First-principles data

1. H:Si0.5Ge0.5(100)-(2×1) with both atoms of every dimer singly H-terminated, surface Si atom (bonded to H and 2 Ge, and to F of the adsorbate; 0.1 Å above the adsorbate-free surface's top heavy atom) beside reacted XeF2 (split into Xe (with no bond to the surface), F (on Si) and F (on Ge)), θ = 0.82 nm⁻²: r2SCAN+rVV10 (remark: one random arrangement of the alloy; other products may be lower) interatomic distance between bonded Si and H atoms 1.49 Å, minimum bond distance r_min(Si–Ge) 2.37 Å, longest Si–Ge bond length 2.38 Å, Si–F bond length to the adsorbate 1.61 Å
2. bare Si(100), with buckled dimers (p(2×2)), surface Si atom (bonded to H and 3 Si; 0.2 Å below the adsorbate-free surface's top heavy atom) beside reacted HBr (split into Br (on Si) and H (on Si)), coverage 0.85 per nm²: r2SCAN+rVV10 (remark: other products may be lower) interatomic distance between bonded Si and H atoms 1.49 Å, length of the shortest silicon–silicon bond 2.36 Å, max. Si-Si bond distance 2.41 Å
3. CoSi2(111) (bare, Si-Co-Si termination), surface Si atom (bonded to H, 3 Co and 3 Si; 0.1 Å below the adsorbate-free surface's top heavy atom) beside reacted SiH3(NiPr2) (split into C6H16NSi (on Co and Si) and H (on Co and Si)), θ = 0.91 nm⁻²: r2SCAN+rVV10 (remark: other products may be lower) interatomic distance between bonded Si and H atoms 1.71 Å, minimum bond distance r_min(Si–Co) 2.20 Å, longest Si–Co bond length 2.24 Å, length of the shortest silicon–silicon bond 2.55 Å, max. Si-Si bond distance 2.59 Å
4. non-crystalline SiO2 carrying 4.1 OH per nm² of surface, Si atom (in C2H8NOSi; bonded to H, O and N, and to O of the surface) of the adsorbed product of the step O-SiH(NMe2)2* + H2O → O-SiH(NMe2)(OH)* + HNMe2 (earlier: SiH(NMe2)3 binds at O-H and loses NMe2 as HNMe2), θ = 0.69 nm⁻²: r2SCAN+rVV10 (remark: one small patch, and a learned potential made the glass; the surface is metastable, as it has a lower form; the product may have lower forms) interatomic distance between bonded Si and H atoms 1.47 Å, interatomic distance between bonded Si and O atoms 1.65 Å, interatomic distance between bonded Si and N atoms 1.70 Å, d(Si–O_surf) 1.64 Å, height above the topmost non-hydrogen atom of the adsorbate-free surface 1.0 Å
5. Ir(111) slab with a p(2×2) array of O adatoms in threefold fcc positions (¼ monolayer), Si atom (in HISi; bonded to H and I, and to O and Ir of the surface) of reacted SiH2I2 (split into HISi (on Ir and O), OH (with O from the slab, with no bond to the surface) and I (on Ir)), θ = 0.98 nm⁻²: r2SCAN+rVV10 (remark: other products may be lower) interatomic distance between bonded Si and H atoms 1.48 Å, interatomic distance between bonded Si and I atoms 2.65 Å, d(Si–O_surf) 1.64 Å, d(Si–Ir_surf) 2.30 Å, height above the topmost non-hydrogen atom of the adsorbate-free surface 1.1 Å